Calculated properties

Q: What does PBEsol give for Ag2MgSiTe4 (I-42m)?
A: The mean electron mass is 0.09 electron masses.

Task: estimate the rVV10 result for Mo2SnS5Se (Cm).
Answer: volume 21.2 Å³ per atom

Task: estimate the optB88-vdW result for CrB-type tantalum monoboride (uniaxial [001] strain of -0.75%) (remark: without LO-TO splitting).
Answer: top optical phonon 582 cm⁻¹

Task: estimate the r2SCAN result for magnesium cadmium zinc telluride (MgCdZn2Te4) (I-42m).
Answer: hole mass (harmonic mean over directions) 0.301 m_e

Q: What does HSE06 give for BaZnGaSn2 intermetallic (I-4m2)?
A: The density of states within about 0.2 eV of the Fermi level is 0.178 states/eV per atom.

Q: What does rev-vdW-DF2 give for SnI2 (tin diiodide) (R-3m)?
A: The lowest optical phonon at the zone centre (negative if imaginary) is 64.20 cm⁻¹, the mean lattice thermal conductivity at 300 K is 0.850 W/(m K), the lattice thermal conductivity across the c axis at 300 K is 1.026 W/(m K), the lattice thermal conductivity along the c axis at 300 K is 0.497 W/(m K) and the mean lattice thermal conductivity at 300 K with a single isotope of each element is 0.852 W/(m K).

Q: What does PBEsol give for MgCa3PAsI2 (Pm)?
A: The energy of formation is -1.35 eV per atom.

Task: estimate the r2SCAN result for SrPtGa intermetallic (P-6m2).
Answer: density of states within about 0.2 eV of the Fermi level 0.560 states/eV per atom, mean Fermi velocity 5.751 10⁵ m/s, Drude plasma energy (mean over directions) 5.490 eV, Drude plasma energy (in the basal plane) 6.150 eV, Drude plasma energy (along c) 3.846 eV and resistivity times mean free path, ρλ (mean over directions) 12.47 10⁻¹⁶ Ω m²

Task: estimate the HSE06+D3(BJ) result for InSbS3 (C2/m) (-0.5% biaxial strain in the (100) plane) (remark: without LO-TO splitting).
Answer: top optical phonon 337 cm⁻¹

Task: estimate the r2SCAN result for Ti2Zn (P-62m).
Answer: resistivity times mean free path, ρλ (along c) 15.19 10⁻¹⁶ Ω m²

Task: estimate the r2SCAN result for Ta10PdPt intermetallic (C2/m).
Answer: density 16.81 g/cm³, mean distance to the nearest neighbour 2.791 Å, lattice constant a 9.272 Å, lattice constant b 6.662 Å, lattice constant c 7.140 Å and β of the conventional cell 108.9 °

Task: estimate the GLLB-SC result for HfSiO4 (hafnium orthosilicate) (I41/amd) (P = 5 GPa).
Answer: calculated smallest direct gap 9.201 eV